Sc6SbSe3 in P21/m; HSE06; calculated energy band gap 0.00 eV
Sc$_{2}$Co$_{3}$Si$_{5}$ in C2/c; r²SCAN; formation energy -0.68 eV per atom
Co$_{2}$Si$_{3}$ in P$\bar{3}$m1; r²SCAN; ρ 5.81 g cm⁻³; energy above the convex hull of competing phases 60 meV/atom; cohesive energy 5.06 eV per atom; electronic density of states at the Fermi level N(E$_{F}$) 0.32 per eV per atom
HeBa$_{3}$In$_{2}$O$_{6}$ in I4/mmm, (001)-oriented surface; r2SCAN+rVV10; VBM depth below vacuum (semi-local functional) 4.44 eV; semilocal EA 1.96 eV
Zn4Fe4ScRh3O16 in C2/m; HSE06; ρ 5.95 g cm⁻³; energy above the convex hull of competing phases 4 meV/atom
KErTe$_{2}$ in R$\bar{3}$m; the study of doping limits (r2SCAN+rVV10, against HSE06's band edges); n-type dopability limit below the conduction-band minimum (CBM) -0.75 eV; p-type doping limit above the VBM -0.49 eV; doping limit (lesser of n-type and p-type) -0.75 eV
Nb$_{5}$Ga$_{4}$ in P6$_{3}$/mcm; r²SCAN; magnetic moment per atom 0.00 μB per atom
Ce2Ni5C3 in P4/mbm; r²SCAN; bulk modulus B 151 GPa
ZrTa$_{2}$C$_{3}$ in Immm; r²SCAN; G 215 GPa; modulus of elasticity in tension 522 GPa
BaYCuTe3 in Cmcm, (001) surface; r²SCAN; surface energy γ 0.45 J/m2
TbNiGe$_{2}$ in Cmcm; r²SCAN; mean energy for a set of vacant lattice sites 1.34 eV
Hg$_{8}$Cd$_{23}$ReTe$_{32}$ in P$\bar{4}$2m; r2SCAN+rVV10; ρ 6.36 g cm⁻³; energy above the convex hull of competing phases 61 meV/atom; cohesive energy 2.30 eV per atom; electronic density of states at the Fermi level N(E$_{F}$) 0.00 per eV per atom
EuLu2O4 in Pnma; HSE06; calculated smallest direct gap 2.06 eV
Zr$_{5}$RuSb$_{3}$ in P6$_{3}$/mcm, (10$\bar{1}$0)-oriented surface; r²SCAN; H adsorption energy (r2SCAN) -1.176 eV
LaMgNi$_{2}$ in Pnma; r²SCAN (remark: −3.31 eV on another face); S adsorption energy (r2SCAN) -2.66 eV
scheelite calcium tungstate, point defect v$_{\mathrm{O}}^{0}$; r²SCAN; net magnetic moment of the vacancy supercell relative to the pristine supercell 0.00 μB
TaNb$_{2}$B$_{4}$ in Immm, (114)-oriented surface; PBEsol; E$_{vac}$ − E$_{F}$ 3.94 eV
indium monosulfide in P6$_{3}$/mmc; HSE06; calculated energy band gap 1.63 eV; vs experiment: InS (β, orthorhombic, Pnnm): band gap 2.07 eV (indirect)
GaSBr7 in Pc, P on S's site; the study of a defect (r2SCAN+rVV10, against HSE06's band edges, with one trapped carrier's self-interaction removed); E$_{form}$ (mid-gap Fermi level, growth conditions favoring the defect) 0.70 eV
Ag3AsS4 in Pmn21, Cr on As's site; r2SCAN, against HSE06's band edges; donor depth below E$_{c}$ 0.99 eV; acceptor level above the VBM 1.01 eV; trap depth of the deepest defect level, relative to the nearest band edge 0.57 eV
Mg2NbN3 in C2/m; PBEsol; formation energy -1.12 eV per atom
Sc$_{16}$RhAl$_{47}$ in I4/mmm, (101)-oriented surface; r²SCAN; surface energy γ 1.42 J/m2
Hf$_{4}$RhCu in Cmmm, (111)-oriented surface; r2SCAN+rVV10; surface energy γ 2.43 J/m2
HfZr5N5 in C2/m, dilute Y solute; r²SCAN; solution enthalpy ΔH$_{sol}$ of yttrium -0.23 eV; heat of solution of yttrium at its solubility limit 0.09 eV; change in supercell volume due to one Y atom 5.5 Å³
AgHg$_{2}$GaSe$_{4}$ in I$\bar{4}$; r2SCAN+rVV10; formation energy -0.36 eV per atom
Zr$_{2}$PSe$_{2}$ in P6$_{3}$mc; vdW-DF-cx; energy barrier for interlayer sliding 1.40 meV Å⁻²; sliding barrier ΔE$_{slide}$ (larger value if there are two inequivalent gaps) 1.40 meV Å⁻²
AgBiMo$_{2}$O$_{8}$ in C2/m; r2SCAN+rVV10; vertical energy gap from the conduction band edge to the next band up 0.34 eV; minimum VB1–VB2 splitting over states near the VBM 0.02 eV; m$_{h}$* along the lightest direction 1.34 m0; largest principal effective mass of holes 6.11 m0; energy separation between the VBM and the opposite-spin valence band edge 0.00 eV; energy separation to the next band at the valence band maximum 0.35 eV
CaHf3N4 in I4/mmm; r2SCAN+rVV10; bulk modulus B 245 GPa
Ag$_{2}$HgSiTe$_{2}$Se$_{2}$ in C2, point defect Al$_{\mathrm{Si}}$; the study of a defect (r2SCAN+rVV10, against HSE06's band edges); E$_{form}$ (mid-gap Fermi level, growth conditions favoring the defect) 0.29 eV
Cs8Hg7TcH8F48 in Cm; r²SCAN; formation energy -1.81 eV per atom
RbZn$_{11}$ in I4$_{1}$/amd, (100)-oriented surface; RPBE (remark: on (100), C next to Zn, O to Rb and Zn); dissociation barrier of adsorbed CO$_{2}$ (RPBE) 1.16 eV; RPBE energy barrier for dissociative chemisorption of CO$_{2}$(g) 0.912 eV; dissociative chemisorption energy of CO$_{2}$ with fragments on neighbouring sites at the RPBE level 0.63 eV; RPBE energy of the CO$_{2}$ dissociation transition state relative to the gas-phase molecule and clean surface 0.91 eV
Ti$_{5}$Ir in Cmmm, (010)-oriented surface; r²SCAN; E$_{vac}$ − E$_{F}$ 4.37 eV